Computed values

## ordered Zr0.75Ti0.25Si [Pm, no. 6]
DFT-PBE results
volume per atom: 17.1 Å^3/atom

## GaP (gallium(III) phosphide) [F-43m, no. 216], in the unit cell of InP
PET-OMAD-S (machine-learned potential) results
longitudinal wave velocity of the polycrystalline aggregate: 4.582 km/s
polycrystalline shear wave velocity: 3.270 km/s
elastic Debye temperature θD: 358.4 K
experiment: unstrained GaP (zincblende, F-43m): Debye temperature = 460 K (300 K)

## GeSn2C2 [R3m, no. 160]
PET-OMAD-S (machine-learned potential) results
formation energy per atom: 0.56 eV atom⁻¹

## CdSnSeTe [Pmm2]
PBE+D3(BJ) results
volume per atom: 28.2 Å^3/atom

## Ga3AlAs4 [P3m1]
PBE0 results
computed energy band gap: 2.02 eV
experiment: Ga0.75Al0.25As (alloy, F-43m): band gap = 1.81 eV (film, 300 K, direct, reflectivity)

## As2SeS2, 2D slab, both in-plane lattice constants changed by -2%
DFT-PBE results
avg. NN distance rNN: 2.314 Å
distance between the outermost atomic planes: 2.942 Å
shortest S–neighbor distance in the first coordination shell: 2.278 Å
maximum distance from S to its first-shell neighbors: 2.303 Å

## GaInAl2N4 [P4/mmm], at 4 GPa
AM05 results
remark: doubtful
hole eff. mass (directional harmonic avg.): 0.432 m0

## ordered Ba0.5Sr0.5MoO3 [P4/mmm, no. 123], under biaxial strain of +2% in the (110) plane
DFT-PBEsol results
remark: doubtful
energy relative to the unstrained structure: 10.23 meV per atom

## ordered AlP0.75As0.25 [Amm2, no. 38]
DFT-HSE06 results
computed minimum direct band gap: 2.187 eV

## epsilon-titanium dihydride, under biaxial strain of +0.8% in the (001) plane
vdW-DF2 results
N(E) within ~0.2 eV of EF: 0.502 states/eV per atom
Fermi-surface average of vF: 2.089 10⁵ m/s
energy relative to the unstrained structure: -0.049 meV per atom
mean in-plane normal stress in the tension-positive convention: 0.956 GPa

## ordered MgS0.75Te0.25 [P3m1, no. 156]
GW (G₀W₀@PBE) results
computed energy band gap: 2.77 eV

## Cs2SnI6 (cesium hexaiodostannate) [Fm-3m, no. 225], under biaxial strain of +0.5% in the (110) plane
PBE+D3 results
remark: without LO-TO splitting
ω_max(Γ): 144 1/cm